1L-GaGeTe/1L-SbI$_3$ was studied in HSE06 with r2SCAN's spin-orbit shift, where its calculated bandgap of SbI$_3$ equals 2.42 eV and its calculated bandgap of GaGeTe equals 1.58 eV.
Within HSE06 with spin–orbit coupling, In0.375Ga0.625N/In0.0625Al0.8125Ga0.125N on ZnO(0001) is found to have a conduction band step from In$_{0.375}$Ga$_{0.625}$N to In$_{0.0625}$Al$_{0.8125}$Ga$_{0.125}$N of 1.66 eV, a calculated bandgap of In$_{0.375}$Ga$_{0.625}$N of 1.87 eV and a calculated bandgap of In$_{0.0625}$Al$_{0.8125}$Ga$_{0.125}$N of 4.21 eV.